Simulation summary

[PET-MAD-S 1.6 (machine-learned potential)] C15 ZrMo₂, neutral vacancy on the zirconium sublattice (VZr), Mo-rich limit, 24-atom supercell: defect formation energy = 3.9 eV
[PBE+D3(BJ)] Mo₂SeTe₃ in Pm, No. 6, two-dimensional (2D) nanosheet, 1 ML: formation energy per atom = -0.3 eV atom⁻¹